Simulation summary

When the reaction cyclo[C(CHC)CHCHCHCH]* → CHCHCHC(CH)CHC* on Ru(0001) precovered with 2.0 CN per nm² (1.02 nm² cell) is calculated with RPBE//rev-vdW-DF2, the activation energy from the adsorbed reactant is 1.09 eV, the reverse activation barrier from the adsorbed product is 0.47 eV and the ΔΔE_TS (covered − clean, each vs. gas phase) is 0.11 eV.